Compound  Symmetry  Functional  Result  measured
Ba2YPd4Sn3  P-4m2  r²SCAN  states at the Fermi level 0.52 per eV per atom  -
VFe9Al2  P4/mmm  r²SCAN  magnetisation 1.56 T; spin polarisation at Fermi level -50 %  -
NaSrTaS4  P21/m  r2SCAN+rVV10  quadrupole coupling size (Sr) 24.1 MHz; highest NQR line (Sr) 3.70 MHz; field gradient Vzz (Ta) 12.3 ×10²¹ V/m²; field gradient's asymmetry (Ta) 0.73; quadrupole coupling size (Ta) 945 MHz; highest NQR line (Ta) 191 MHz  -
Fr2ReF7  C2/c  r²SCAN  magnetisation 0.12 T  -
CsRbGeSe3  C2/m  r2SCAN+rVV10  electron mass (at 17° from [101]) 0.92 m_e; electron mass (along b) 0.99 m_e; electron mass (at 4° from [10−1]) 2.5 m_e  -
corundum-type In2O3  -  HSE  calculated band gap 2.74 eV  optical gap = 3.7 eV (corundum (α))
PbCd2HfO6  R3  r²SCAN  mean Bader basin volume (Pb) 13.6 Å³; mean Bader basin volume (Cd) 14.8 Å³; mean Bader basin volume (Hf) 10.1 Å³; mean Bader basin volume (O) 13.2 Å³  -
Pd5SbP  P4/mmm  r²SCAN  nearest neighbours (Pd–P) 2.42 Å; nearest neighbours (Pd–Sb) 2.80 Å  -
Tl2B2Se7  C2/c  r2SCAN+rVV10  elastic constant (C46) 0.7 GPa  -
C5H5CdCl3N4  P21/c  r2SCAN+rVV10  electrons per atom (filled shells, H 1s) 0.6; band centre from the valence band top (filled shells, H 1s) -6.12 eV; electrons per atom (filled shells, Cl 3p) 5.7; band centre from the valence band top (filled shells, Cl 3p) -1.00 eV  -
K2GaI5  I4mm  r2SCAN+rVV10  nearest neighbours (Ga–I) 2.56 Å; nearest neighbours (K–I) 3.81 Å  -
Tl3Sm2TbS6  C2/m  r2SCAN+rVV10  electron effective mass 0.88 m_e  -